Calculated properties

crystal	space group	case	theory	remark	result
trigonal Hg1 S4 Zn3	P3m1	+1.5% equibiaxial strain in (0001), other strain components zero	PBE	doubtful	mean electronic dielectric constant ε_∞ 6.949; long-wavelength refractive index n_∞ averaged over polarisation directions 2.636
rhombohedral Hf1 Mo3 W1 Zr1	R3m	(0001)-plane biaxial strain: +3%	PBE	-	D(E) averaged from about 0.2 eV below to about 0.2 eV above E_F 0.520 states/eV per atom
trigonal Cd1 I4 Pb1	P3m1	-	LDA	-	stiffness matrix element C13 10.39 GPa; stiffness matrix element C33 23.15 GPa; stiffness matrix element C44 6.41 GPa; Poisson's ratio ν_H in the Hill approximation 0.297
monoclinic Cd5 Hg1 Se3 Te3	Cm	+1% strain along [100], no Poisson relaxation	LDA	-	strain energy per atom 0.661 meV/atom; σ_uniaxial (tensile > 0) 0.707 GPa
hexagonal Al1 Ga1 O6 Sc2	P-6m2	(11-20)-plane biaxial strain: -3.6%	PBEsol	-	strain component in the direction normal to (11-20) 3.934 %
tetragonal Co1 La2 O6 Zr1	P4/mmm	-	PBEsol	doubtful	net magnetic moment μ 0.0 Bohr magnetons per atom
CdI2-type HfSe2	-	-	PBE+D3(BJ)	-	ΔH_f -1.3 eV per atom
orthorhombic Au1 Cu1 Si2 Zn2	F222	-	PBEsol	-	ΔH_f 0.1 eV per atom